Computed values

Q: What does r²SCAN+U give for rhombohedral CuBe4O4F (R-3m)?
A: The E_f is -2.7 eV per atom.

Q: What does HSE06 give for Cu2S (P63/mcm)?
A: The E_f is -0.3 eV per atom.
Experimentally, Cu2S (phase not stated) has a formation enthalpy of -79.5 kJ/mol.

Task: estimate the r2SCAN result for monoclinic Bi3SbAs2 (Cm).
Answer: E_f 0.0 eV per atom

Task: estimate the r2SCAN result for orthorhombic TaON (Pbca).
Answer: E_f -2.1 eV per atom